Calculated properties

## aqueous oxidation of the Si-H bond of Si(OSiH3)3-H (a cluster model of silicon's native oxide) by H2O2 with HCl, 3 further explicit waters, etchant at 1 mol/L, its parts already together, multistep oxidation
LC-ωPBE-D3(BJ)/SMD//B3LYP-D4 results
remark: this method missed its lab check; in ωB97M-V/SMD it lies below a neighboring minimum, so is no barrier from that side
activation free energy ΔG‡ from the isolated reactants to TS1 at 25 °C (H transfer with formation of the Si-O bond): 84.0 kJ mol⁻¹

## oxidative attack of H2O2 on the Ge–Si bond of the GeH2(SiH3)–SiH3 cluster model of SiGe in water, 3 further explicit waters, etchant at 1 mol/L, multistep oxidation
r²SCAN-D4/SMD//B3LYP-D4 results
remark: this method missed its lab check; in ωB97M-V/SMD it lies below a neighboring minimum, so is no barrier from that side
Gibbs free energy of the first transition state (Si-O bond formation and 2 H transfers) relative to the separated reactants at 25 °C: 80.3 kJ mol⁻¹

## aqueous etch step in which OH⁻ breaks the Si-O bond of the SiF3-OSi(CH3)3 cluster (a model for a silylated oxide or low-k layer), 3 further explicit waters, etchant at 1 mol/L, associative path
PBE0-D3(BJ)/SMD//B3LYP-D4 results
remark: this method missed its lab check; no saddle was found, so a constrained structure stands in for it
activation free energy ΔG‡ from the isolated reactants to TS1 at 25 °C (H transfer with formation of the Si-O bond): 37.2 kJ mol⁻¹

## the aqueous cleavage of the Si-Si bond of Si(OH)-Si at a corner of a ten-atom cage cut from silicon and capped with H, as on a (111) face (a cluster model of silicon) by HF, 3 further explicit waters, etchant at 1 mol/L, associative path
ωB97M-V/C-PCM//B3LYP-D4 results
remark: this method missed its lab check; in ωB97M-V/SMD it lies below a neighboring minimum, so is no barrier from that side
Gibbs free energy of the first transition state (Si-F bond formation and 2 H transfers) relative to the separated reactants at 25 °C: 70.4 kJ mol⁻¹

## water attack on cluster-modeled SiO2 (Si(OH)3-OSi(OH)F2) with Si-O bond rupture in aqueous solution, 3 further explicit waters, in pure water, associative path
r²SCAN-D4/SMD//B3LYP-D4 results
remark: this method missed its lab check; in ωB97M-V/SMD it lies below a neighboring minimum, so is no barrier from that side
Gibbs free energy of the first transition state (Si-O bond formation and 2 H transfers) relative to the separated reactants at 25 °C: 48.6 kJ mol⁻¹
G(TS2) − G(separated reactants) for Si–O bond breaking with H transfer at 25 °C: 55.7 kJ mol⁻¹

## SiF3–CH3 + HF2⁻(aq) (Si–C cleavage, low-k SiCOH cluster model), no further explicit waters, etchant at 1 mol/L, associative path
LC-ωPBE-D3(BJ)/SMD//B3LYP-D4 results
remark: this method missed its lab check; no saddle was found, so a constrained structure stands in for it; in ωB97M-V/SMD it lies below a neighboring minimum, so is no barrier from that side; with so few waters the separated reactants lie too high, so the etchant seems too reactive
Gibbs free energy change at 25 °C from the separated reactants to transition state 1 (Si-F bond-forming step): 27.0 kJ mol⁻¹

## the aqueous oxidation of the Si-Ge bond of SiHF2-GeH3 (a cluster model of SiGe) by HO2⁻, 3 further explicit waters, etchant at 1 mol/L, multistep oxidation
r²SCAN-D4/SMD//B3LYP-D4 results
remark: this method missed its lab check; no saddle was found, so a constrained structure stands in for it; in ωB97M-V/SMD it lies below a neighboring minimum, so is no barrier from that side
Gibbs free energy change at 25 °C from the separated reactants to transition state 1 (Si-O bond-forming step): 18.8 kJ mol⁻¹

## water attack on cluster-modeled SiGe (SiH(GeH3)F-GeH3) with Si-Ge bond rupture in aqueous solution, 3 further explicit waters, in pure water, associative path
r²SCAN-D4/SMD//B3LYP-D4 results
remark: this method missed its lab check; in ωB97M-V/SMD it lies below a neighboring minimum, so is no barrier from that side
Gibbs free energy of the first transition state (Si-O bond formation and 2 H transfers) relative to the separated reactants at 25 °C: 54.3 kJ mol⁻¹
free energy of the third activated complex (H transfer) relative to the sum of the individual reactant free energies at 25 °C: 47.7 kJ mol⁻¹

## aqueous cleavage of the Si-O bond of Si(C2H5)(OH)2-OSiH3 (a cluster model of a low-k film or a silane's monolayer) by HF, 3 further explicit waters, etchant at 1 mol/L, associative path
PBE0-D3(BJ)/SMD//B3LYP-D4 results
remark: this method missed its lab check; in ωB97M-V/SMD it lies below a neighboring minimum, so is no barrier from that side
activation free energy ΔG‡ from the isolated reactants to TS1 at 25 °C (H transfer with formation of the Si-F bond): 66.8 kJ mol⁻¹
ΔG(separated reactants → TS2) at 25 °C (H transfer): 52.3 kJ mol⁻¹
TS3 free energy vs. free reactants (Si-O bond rupture, 25 °C): 52.6 kJ mol⁻¹

## Si-H scission by H2O (aq., Si(GeH3)2(OH)-H cluster for SiGe), 3 further explicit waters, in pure water, associative path
r²SCAN-D4/SMD//B3LYP-D4 results
remark: this method missed its lab check; in ωB97M-V/SMD it lies below a neighboring minimum, so is no barrier from that side
Gibbs free energy of the first transition state (Si-O bond formation and 2 H transfers) relative to the separated reactants at 25 °C: 68.0 kJ mol⁻¹

## splitting of the silicon–fluorine bond of Si(SiH3)3–F (a cluster mimicking silicon etched with a halogen) by solvent water with assistance from HF, 3 further explicit waters, etchant at 1 mol/L, associative path
DLPNO-CCSD(T)/CBS//B3LYP-D4 plus ωB97M-V/SMD solvation results
remark: this method missed its lab check; no saddle was found, so a constrained structure stands in for it
Gibbs free energy change at 25 °C from the separated reactants to transition state 1 (Si-O bond-forming step): 56.5 kJ mol⁻¹

## aqueous cleavage of the Si-Si bond of SiH-Si across the dimer of a nine-atom cage cut from Si(100) and capped with H (a cluster model of silicon) by HF, 3 further explicit waters, etchant at 1 mol/L, direct path with no adduct
ωB97M-V/C-PCM//B3LYP-D4 results
remark: this method missed its lab check; no saddle was found, so a constrained structure stands in for it
Gibbs energy of the first transition state relative to the separated reactants (Si-F forms, Si-Si breaks and 2 H transfers, 25 °C): 109.8 kJ/mol